First-principles data

formula; symmetry; system; functional; remark; result
Sc7Ge2Te2; Imm2; (010) surface, 13.7 Å film; r2SCAN+rVV10; -; density of states N(E) averaged over approximately E_F ± 0.2 eV 0.985 states/eV per atom
Sr2Ga2Ge; C2/m; neutral Ge vacancy, 30-atom cell, from the pure elements; r²SCAN; -; formation enthalpy 2.2 eV
(100)-oriented YNiCuSi2 surface; I-4m2, tetragonal; 11.8 Å film; HSE06; -; calculated band gap E_g 0.0 eV
BaSrMgTaO6; F-43m, cubic; potassium-on-strontium substitution, 1 in 4; SCAN+rVV10; doubtful: it includes the strain energy of another functional's geometry; substitution energy 4.7 eV
(0001)-oriented Nb2W4Mo3 surface; P-3m1, trigonal; 8.2 Å film; HSE06; -; density of states N(E) averaged over approximately E_F ± 0.2 eV 0.552 states/eV per atom
Ba2MgAs2; Ibam, orthorhombic; -; HSE06; -; "calculated width of the largest electronic gap close to E_F 1.305 eV; calculated highest occupied to lowest unoccupied eigenvalue gap 1.305 eV"
(10-10)-oriented MgCN2 surface; R-3m, rhombohedral; 4.7 Å film; HSE06; -; calculated minimum vertical band gap 1.008 eV
α-quartz SiO2; -; neutral silicon vacancy, 27-atom cell, O-rich; r2SCAN+D4; doubtful: it includes the strain energy of another functional's geometry; formation enthalpy 7.8 eV
MgRh2; -; film with its surfaces parallel to the (10-10) planes, about 13 Å thick, with In for the outermost Mg; r²SCAN; -; density of states N(E) averaged over approximately E_F ± 0.2 eV 0.754 states/eV per atom
ordered Na0.5Li0.5RuO2; Fdd2, orthorhombic; -; MACE-MPA-0 (machine-learned potential); -; ΔE_f -1.1 eV atom⁻¹
SrMgCu10; Pmmm, orthorhombic; neutral interstitial copper, 24-atom cell, from the pure elements; r²SCAN; doubtful: a reported test of magnetic order or of stability may not show what is said of it; formation enthalpy 0.2 eV
Ta5Ru6Cu; Immm; (001) surface, 13.1 Å film; HSE06; doubtful; density of states N(E) averaged over approximately E_F ± 0.2 eV 0.488 states/eV per atom
4Hb-TaSe2; -; gold-on-tantalum substitution (site 1 of 2), 25% Au; HSE12s; -; density of states N(E) averaged over approximately E_F ± 0.4 eV 0.548 states/eV per atom
Ga2Si2O7; C2/m, monoclinic; -; r²SCAN; -; CBM effective mass 0.40 m_e
Ir2Rh9Co; P4/mmm, tetragonal; neutral boron at an interstitial site, 48-atom cell; PBEsol; "not the ground state; doubtful: two programs disagree under PBEsol"; net μ_spin per cell 7.53 Bohr magnetons
PdNi3Se6; R3; neutral Pd interstitial, 30-atom cell; PBEsol; -; density of states N(E) averaged over approximately E_F ± 0.4 eV 0.581 states/eV per atom